According to HSE, a complex of a substitutional F impurity at the C site and antisite C on the Si sublattice in 4H-SiC (space group P6_3mc) (on the hexagonal site of Si and the quasi-cubic site of C, net spin 1 μB at charge 0 and 0 μB at charge -1) (remark: such values missed their lab check) has a Franck–Condon energy EFC in final charge state 0, from the ground-state geometry of initial charge state -1 of 0.64 eV, a dimensionless Huang–Rhys coupling constant S for the defect relaxing in charge state 0 from its charge -1 geometry of 9.9, an effective phonon energy ħΩ in charge state 0, along the 0/-1 configuration coordinate of 60 meV, a Franck–Condon energy EFC in final charge state -1, from the ground-state geometry of initial charge state 0 of 0.38 eV, a dimensionless Huang–Rhys coupling constant S for the defect relaxing in charge state -1 from its charge 0 geometry of 6.7 and an effective phonon energy ħΩ in charge state -1, along the 0/-1 configuration coordinate of 48 meV.
According to HISS, interstitial H next to interstitial O in bixbyite In2O3 (space group Ia-3) (net spin 1 μB at charge +2 and 0 μB at charge +1, in a metastable form at charge +2) (remark: the pair isn't bound at some charges; from an extrapolated curve; such values missed their lab check) has a Franck–Condon energy EFC in final charge state +2, from the ground-state geometry of initial charge state +1 of 1.45 eV and a dimensionless Huang–Rhys coupling constant S for the defect relaxing in charge state +2 from its charge +1 geometry of 39.
At the r²SCAN level, a complex of a substitutional F impurity at the O site and a substitutional C impurity at the Si site in α-quartz SiO2 (space group P3_221) (net spin 0 μB at charge +1 and 1 μB at charge 0, in a metastable form at charge +1) (remark: it has rearranged away from the named sites; such values missed their lab check) shows a Franck–Condon energy EFC in final charge state +1, from the ground-state geometry of initial charge state 0 of 2.52 eV, a dimensionless Huang–Rhys coupling constant S for the defect relaxing in charge state +1 from its charge 0 geometry of 39, an effective phonon energy ħΩ in charge state +1, along the +1/0 configuration coordinate of 60 meV, a Franck–Condon energy EFC in final charge state 0, from the ground-state geometry of initial charge state +1 of 1.96 eV, a dimensionless Huang–Rhys coupling constant S for the defect relaxing in charge state 0 from its charge +1 geometry of 27 and an effective phonon energy ħΩ in charge state 0, along the +1/0 configuration coordinate of 68 meV.
According to DD-r2SCAN, a complex of a Ga vacancy and a substitutional F impurity at the O site in monoclinic Ga2O3 (on the Ga site with 4 O neighbours at a mean 1.84 Å and the O site with 3 Ga neighbours at a mean 1.91 Å, net spin 1 μB at charge -1 and 0 μB at charge -2, in a metastable form at charge -2) (remark: such values missed their lab check) has a Franck–Condon energy EFC in final charge state -1, from the ground-state geometry of initial charge state -2 of 1.34 eV, a dimensionless Huang–Rhys coupling constant S for the defect relaxing in charge state -1 from its charge -2 geometry of 32, an effective phonon energy ħΩ in charge state -1, along the -1/-2 configuration coordinate of 37 meV, a Franck–Condon energy EFC in final charge state -2, from the ground-state geometry of initial charge state -1 of 1.38 eV, a dimensionless Huang–Rhys coupling constant S for the defect relaxing in charge state -2 from its charge -1 geometry of 31 and an effective phonon energy ħΩ in charge state -2, along the -1/-2 configuration coordinate of 40 meV.
According to r²SCAN, a complex of an O vacancy and a substitutional Y impurity at the Zr site in ordered Hf0.5Zr0.5O2 (space group Pc) (on the O site with 1 Hf + 2 Zr neighbours at a mean 2.11 Å, net spin 1 μB at charge -2 and 0 μB at charge -3) (remark: one charge is never the lowest (negative U); the pair isn't bound at some charges; such values missed their lab check) has a Franck–Condon energy EFC in final charge state -2, from the ground-state geometry of initial charge state -3 of 0.85 eV, a dimensionless Huang–Rhys coupling constant S for the defect relaxing in charge state -2 from its charge -3 geometry of 34, an effective phonon energy ħΩ in charge state -2, along the -2/-3 configuration coordinate of 18 meV, a Franck–Condon energy EFC in final charge state -3, from the ground-state geometry of initial charge state -2 of 0.64 eV, a dimensionless Huang–Rhys coupling constant S for the defect relaxing in charge state -3 from its charge -2 geometry of 23 and an effective phonon energy ħΩ in charge state -3, along the -2/-3 configuration coordinate of 18 meV.
According to DD-r2SCAN, a substitutional Mg impurity at the Ti site in anatase TiO2 (net spin 1 μB at charge -1 and 0 μB at charge -2) (remark: one charge is never the lowest (negative U); from an extrapolated curve; such values missed their lab check) has a Franck–Condon energy EFC in final charge state -1, from the ground-state geometry of initial charge state -2 of 1.31 eV and a dimensionless Huang–Rhys coupling constant S for the defect relaxing in charge state -1 from its charge -2 geometry of 30.
At the HSE level, a complex of an interstitial H atom and substitutional Si in cubic C (space group Fd-3m) (net spin 1 μB at charge 0 and 0 μB at charge -1, in a metastable form at charge 0) (remark: the pair isn't bound at some charges; such values missed their lab check) shows a Franck–Condon energy EFC in final charge state 0, from the ground-state geometry of initial charge state -1 of 0.39 eV, a dimensionless Huang–Rhys coupling constant S for the defect relaxing in charge state 0 from its charge -1 geometry of 4.9, an effective phonon energy ħΩ in charge state 0, along the 0/-1 configuration coordinate of 79 meV, a Franck–Condon energy EFC in final charge state -1, from the ground-state geometry of initial charge state 0 of 0.38 eV, a dimensionless Huang–Rhys coupling constant S for the defect relaxing in charge state -1 from its charge 0 geometry of 4.3 and an effective phonon energy ħΩ in charge state -1, along the 0/-1 configuration coordinate of 86 meV.
According to DD-r2SCAN, a complex of interstitial Si and substitutional Au in Si (net spin 1 μB at charge 0 and 0 μB at charge -1, in a metastable form at charge 0) (remark: it has rearranged away from the named sites; one charge is never the lowest (negative U); such values missed their lab check) has a Franck–Condon energy EFC in final charge state 0, from the ground-state geometry of initial charge state -1 of 0.32 eV and a Franck–Condon energy EFC in final charge state -1, from the ground-state geometry of initial charge state 0 of 0.41 eV.